| formula | symmetry | functional | remark | result |
|---|---|---|---|---|
| BeMg₃STe₃ | R3m, #160 | PBEsol | - | direction-averaged hole mass m_h (harmonic mean) 0.521 mₑ; G_H 16.98 GPa; Young's modulus E in the Hill approximation 45.34 GPa; C11 72.69 GPa; C12 38.02 GPa |
| Ir₂Mn | Cmmm, #65 | OFR2 | - | D(E) averaged from about 0.2 eV below to about 0.2 eV above E_F 0.952 states/eV per atom; electron spin polarization in an energy window around E_F 54.32 %; largest atomic spin magnetic moment 3.009 Bohr magnetons |
| Mg2NiN2 | Fmmm | HSE06 | - | E_f -0.50 eV per atom |
| Ca3Al2GaSi2NbO14 | C2 | MGGAC | doubtful | conduction-band effective mass 2.62 mₑ |